Computed values

Calculations on KCo3O4 in Pmn21 with r²SCAN+U yield a cell volume per atom of 13.4 A^3/atom. With r²SCAN+rVV10, we obtain for Ba2GeTcO6 in Cmmm a cell volume per atom of 12.5 A^3/atom. With r²SCAN, we obtain for VW2CP in Cmcm a cell volume per atom of 12.3 A^3/atom. Calculations on LiSmSe2 in R-3m with PBEsol yield a cell volume per atom of 23.2 A^3/atom. With PBE, we obtain for MgRh2Be4 in I4/mmm a cell volume per atom of 11.4 A^3/atom. With r²SCAN, we obtain for Ta2MoC3 in P-3m1 a cell volume per atom of 10.9 A^3/atom. With r²SCAN, we obtain for Y2Mn2Fe15 in R-3m a cell volume per atom of 14.0 A^3/atom. Calculations on GaAl2P3 in P-4m2 with r²SCANh yield a cell volume per atom of 20.4 A^3/atom.